Simulation summary

[BLYP] monoclinic Ge2Pd3Pt in No. 15, (001) surface, 3.8 Å thin film: E_vac − EF = 4.3 eV